Simulation summary

- monoclinic HfO2, Sc-W pair (Sc_Hf–W_Hf), charge +2, spin 1/2, about C1 symmetry, nucleus: W with 7 O at 1.85 to 2.25 Å, part of the defect, 3.66 Å from the atom with the most spin: DD-PBE0 on HSE06 geometries spin density integrated over the atom's Voronoi cell -0.003 electrons
- 4H-CSi, As-Cl pair (As_Si–Cl_C), 4H polytype, charge -1, spin 1/2, on the hexagonal site of C and the hexagonal site of Si, about C1 symmetry, nucleus: Si with 3 C at 1.83 to 1.84 Å and 1 Cl at 2.40 Å, with the most spin: HSE spin density integrated over the atom's Voronoi cell 0.289 electrons, s contribution to the site's PAW-sphere spin magnetisation 0.012 electrons, p-projected spin magnetization within the atom's PAW sphere 0.113 electrons, d-projected spin magnetization within the atom's PAW sphere 0.018 electrons